1. KNaSr2Cl6 (R3), uniaxial ε_[11-20] = +2.25%, ε⊥ = 0: PBEsol ΔE vs. the undeformed cell 1.252 meV/atom, axial stress under uniaxial loading (tensile positive) 0.748 GPa
2. InBi (P4/nmm), +2.4% biaxial strain in the (110) plane: PET-MAD-S 1.6 (machine-learned potential) (remark: doubtful: it relaxed to a cell whose proportions differ from the given one's by over 8%) ΔE vs. the undeformed cell 2.952 meV/atom, average in-plane stress (σxx + σyy)/2 (tensile > 0) 0.626 GPa
3. InAu2Sb (P4/mmm), +1% uniaxial strain along [100]: LDA (remark: doubtful: the k-mesh, or the interpolation on it, may be too coarse) ΔE vs. the undeformed cell 0.100 meV/atom, axial stress under uniaxial loading (tensile positive) -0.129 GPa
4. TiSn3S6Se2 (C2), (100)-plane biaxial strain: +1.6%, cell clamped out of plane: PET-OMat-S (machine-learned potential) ΔE vs. the undeformed cell 3.057 meV/atom, average in-plane stress (σxx + σyy)/2 (tensile > 0) 1.188 GPa
5. TiMoTaO6 (P-31c), uniaxially strained by -1.5% along [11-20]: SevenNet-0 (machine-learned potential) ΔE vs. the undeformed cell 1.500 meV/atom, axial stress under uniaxial loading (tensile positive) -2.711 GPa
6. TiSiC2 (P6_3mc), sheared by +3.6% between the [0001] and [11-20] axes: LDA ΔE vs. the undeformed cell 2.596 meV/atom, shear component of the stress tensor 2.003 GPa
7. La2NiO4 (I4/mmm), uniaxially strained by +3% along [001]: SevenNet-l3i5 (machine-learned potential) (remark: not the ground state) ΔE vs. the undeformed cell 6.786 meV/atom, axial stress under uniaxial loading (tensile positive) 5.191 GPa
8. Sn2Si5C (I-4), +1.2% biaxial strain parallel to (001): MACE-MPA-0 (machine-learned potential) ΔE vs. the undeformed cell 1.067 meV/atom, average in-plane stress (σxx + σyy)/2 (tensile > 0) 0.693 GPa
9. K5PdAgO2 (P4/mmm), uniaxial ε_[001] = +2%, ε⊥ = 0: r²SCAN ΔE vs. the undeformed cell 1.950 meV/atom, axial stress under uniaxial loading (tensile positive) 1.182 GPa
10. half-Heusler YNiSb, (001)-plane biaxial strain: +1.6%, cell clamped out of plane: LDA ΔE vs. the undeformed cell 8.241 meV/atom, average in-plane stress (σxx + σyy)/2 (tensile > 0) 4.039 GPa
11. Hf2Zr2CN3 (P3m1), -1.5% biaxial strain parallel to (0001): MACE-MPA-0 (machine-learned potential) ΔE vs. the undeformed cell 9.980 meV/atom, average in-plane stress (σxx + σyy)/2 (tensile > 0) -8.850 GPa
12. rutile tin dioxide (P4_2/mnm), sheared by +0.75% between the [110] and [001] axes: PBEsol ΔE vs. the undeformed cell 0.052 meV/atom, shear component of the stress tensor 0.684 GPa
13. Pb5SnS5Se (Pm), -1% uniaxial strain along [100]: PBEsol ΔE vs. the undeformed cell 0.539 meV/atom, axial stress under uniaxial loading (tensile positive) -0.607 GPa
14. Bi8Te3 (R-3m), -2% uniaxial strain along [0001]: SevenNet-0+D3(BJ) (machine-learned potential) ΔE vs. the undeformed cell 0.716 meV/atom, axial stress under uniaxial loading (tensile positive) -0.358 GPa
15. K2SnSeTe (P2_1/m), uniaxial ε_[010] = +2.25%, ε⊥ = 0: r²SCAN ΔE vs. the undeformed cell 2.172 meV/atom, axial stress under uniaxial loading (tensile positive) 0.800 GPa
16. InGa3P2Sb2 (Cmm2), uniaxially strained by -3% along [100]: r²SCAN ΔE vs. the undeformed cell 7.788 meV/atom, axial stress under uniaxial loading (tensile positive) -3.225 GPa
17. lead metastannate (PbSnO3) (R-3), uniaxially strained by +4.5% along [1-100]: SevenNet-l3i5 (machine-learned potential) ΔE vs. the undeformed cell 9.949 meV/atom, axial stress under uniaxial loading (tensile positive) 4.115 GPa
18. W2Ir3Co3 (P-6m2), +1.5% biaxial strain in the (11-20) plane, other dimensions held: PET-OMat-S (machine-learned potential) ΔE vs. the undeformed cell 12.76 meV/atom, average in-plane stress (σxx + σyy)/2 (tensile > 0) 9.852 GPa
19. ordered RuAs1.5P0.5 (Pm), -1.2% biaxial strain parallel to (001): PET-OMAD-S (machine-learned potential) ΔE vs. the undeformed cell 4.682 meV/atom, average in-plane stress (σxx + σyy)/2 (tensile > 0) -4.034 GPa
20. BaSrCo4P8 (P4/mmm), +1% biaxial strain parallel to (001): optB86b-vdW (remark: doubtful) ΔE vs. the undeformed cell 2.063 meV/atom
21. pyrite-type SiN2, uniaxially strained by -1.2% along [001]: r²SCAN ΔE vs. the undeformed cell 2.610 meV/atom, axial stress under uniaxial loading (tensile positive) -9.289 GPa
22. monoclinic Ba2BiTaO6, uniaxially strained by -4.5% along [010]: PET-OMat-S+D3(BJ) (machine-learned potential) ΔE vs. the undeformed cell 15.67 meV/atom, axial stress under uniaxial loading (tensile positive) -7.160 GPa
23. zinc tantalate (ZnTa2O6) (P4_2/mnm), +0.5% biaxial strain parallel to (100): MACE-MPA-0 (machine-learned potential) ΔE vs. the undeformed cell 0.513 meV/atom, average in-plane stress (σxx + σyy)/2 (tensile > 0) 1.382 GPa
24. In2B2PAs3 (Cm), -1.5% biaxial strain in the (010) plane: r²SCAN ΔE vs. the undeformed cell 5.481 meV/atom, average in-plane stress (σxx + σyy)/2 (tensile > 0) -2.921 GPa
25. LiCdInSe3 (Cm), +2% biaxial strain parallel to (010): MACE-MPA-0 (machine-learned potential) ΔE vs. the undeformed cell 4.009 meV/atom, average in-plane stress (σxx + σyy)/2 (tensile > 0) 1.128 GPa
26. Ni3Au4 (I4/mmm), +1.2% uniaxial strain along [100]: PET-OMat-S (machine-learned potential) ΔE vs. the undeformed cell 0.244 meV/atom, axial stress under uniaxial loading (tensile positive) 0.402 GPa
27. Pd3Si4 (C2/m), +1% biaxial strain in the (100) plane: SevenNet-0 (machine-learned potential) ΔE vs. the undeformed cell 1.062 meV/atom, average in-plane stress (σxx + σyy)/2 (tensile > 0) 1.033 GPa
28. TiWCo9Cu (R3m), +1.5% uniaxial strain along [1-100], other dimensions held: PET-OMat-S (machine-learned potential) ΔE vs. the undeformed cell 2.460 meV/atom, axial stress under uniaxial loading (tensile positive) 4.479 GPa
29. TaSiGe (P3112), -1.6% uniaxial strain along [0001]: PET-OMAD-S (machine-learned potential) ΔE vs. the undeformed cell 3.982 meV/atom, axial stress under uniaxial loading (tensile positive) -5.361 GPa
30. Hf3Zr3PtSb2 (P-62m), -1% biaxial strain in the (0001) plane: PET-OMat-S (machine-learned potential) ΔE vs. the undeformed cell 1.428 meV/atom, average in-plane stress (σxx + σyy)/2 (tensile > 0) -1.092 GPa
31. PdAu2F5 (C2/m), uniaxial ε_[100] = +2%, ε⊥ = 0: rev-vdW-DF2 ΔE vs. the undeformed cell 2.736 meV/atom, axial stress under uniaxial loading (tensile positive) 2.826 GPa
32. Pd8Te (I4/mmm), uniaxially strained by +1.5% along [110]: GFN1-xTB (tight binding) ΔE vs. the undeformed cell 0.022 meV/atom, axial stress under uniaxial loading (tensile positive) 0.167 GPa